Computed values

We ran PBEsol on Si5C (P3m1) and found that its formation energy is 0.3 eV/atom.

We ran r2SCAN on AlMnV (I4mm) and found that its density is 5.833 g/cm³, its mean distance to the nearest neighbour is 2.449 Å, its lattice constant a is 2.943 Å, its lattice constant c is 8.736 Å and its mean distance from the V site to its 13 nearest neighbours is 2.667 Å.

When ordered In0.5Al0.5N (P3m1) is calculated with PBEsol, the transverse speed of sound in a polycrystal is 3.715 km/s and the elastic Debye temperature is 527.1 K.

When NiAu2Ga (Pmmm) is calculated with r2SCAN, the volume is 15 Å³/atom.

When TiHfSi (I4/mmm) is calculated with r2SCAN, the lowest optical phonon at the zone centre (negative if imaginary) is 107.6 cm⁻¹.

When MnPtO4 (P-1) is calculated with rVV10, the hole mass (harmonic mean over directions) is 1.254 m_e, the shear modulus (Hill average) is 46.29 GPa, the Young's modulus (Hill average) is 115.5 GPa, the highest zone-centre vibration of the computed cell is 568.0 cm⁻¹, the largest spin moment on one atom is 2.563 μB and the Poisson's ratio (Hill average) is 0.248.

We ran EAM (force field) on Ta2W5 (R-3m) and found that its lowest optical phonon at the zone centre (negative if imaginary) is 116.9 cm⁻¹.

We ran LDA on NbTi2GeSi5 (C2) and found that its volume is 14 Å³/atom.